Simulation summary

DFT-PBEsol gives the K2MoO2S2 (001) surface (C2/c) (8.2 Å slab) an ionization potential of 5.87 eV. hybrid DFT (HSE06) gives a (110) surface slab of BaY2Ag3 (thickness: approx. 8 Å, indexing: ordered cell, substitution: Sr for outermost Ba) a calculated band gap of 0.00 eV. DFT-PBEsol predicts that a neutral O interstitial in MgHf4In5 (P4/mmm) (40-atom cell, from the pure elements) has a formation energy of -3.73 eV. hybrid DFT (HSE06) predicts that CaAs (P-62m) has a calculated band gap of 0.38 eV. DFT (r2SCAN) gives SrZn2Al2 (I4/mmm) a formation energy of -0.33 eV per atom. hybrid DFT (HSE06) predicts that Ca_i^0 in Ca3YIn12 (P4/mmm) (simulation box of 32 atoms) has a density of states within about 0.4 eV of the Fermi level of 0.389 states/eV per atom. rev-vdW-DF2 gives MnCu3Al6 (P3m1) a density of states within about 0.4 eV of the Fermi level of 0.367 states/eV per atom, a spin polarisation near the Fermi level of -34.78 % and a largest spin moment on one atom of 1.464 μB. DFT-PBEsol gives the Sc6Au5Ag (010) surface (Cmmm) (21.5 Å slab) a density of states within about 0.2 eV of the Fermi level of 0.855 states/eV per atom. DFT (r2SCAN) gives S_F in SrPO3F (P21/c) (1 out of 4) a lattice constant a of 6.789 Å, a lattice constant b of 7.114 Å, a lattice constant c of 8.937 Å, a mean distance from the doped site to its nearest neighbour of 2.062 Å and a change in volume per atom of 5.395 %. r²SCAN+rVV10 predicts that a sheet of SbSe2 (P-3m1) (1 layer) has a cleavage energy of 0.32 J/m². DFT (r2SCAN) predicts that the TiNbSi4 (001) surface (C2/m) (14.3 Å slab) has a mean distance to the nearest neighbour of 2.477 Å, a distance between the film's outermost nuclei of 12.80 Å and a shortest distance between two atoms of 2.337 Å. hybrid DFT (HSE06) gives the (11-20) surface of GdTlTe2 (R-3m) (8.8 Å film) (remark: doubtful: it includes the strain energy of another functional's geometry) a surface energy of 0.44 J/m². DFT (r2SCAN) predicts that As_Sb (4-fold site) in La2Ni4GeSb3 (P-4m2) (1 out of 12) has a lattice constant a of 4.393 Å, a lattice constant c of 9.953 Å, a mean distance from the doped site to its 4 nearest neighbours of 2.370 Å and a change in volume per atom of -1.012 %. PET-OMat-S (machine-learned potential) predicts that the ordered In0.2Al0.8Sb (100) surface (I-4) (19.7 Å slab) has a surface energy of 0.76 J/m². DFT (LDA) gives NbNi (P4/mmm) a volume of 13.4 Å³ per atom. TASK predicts that the La2YScO6 (010) surface (P21/c) (11.8 Å slab) has an ionization potential of 5.28 eV.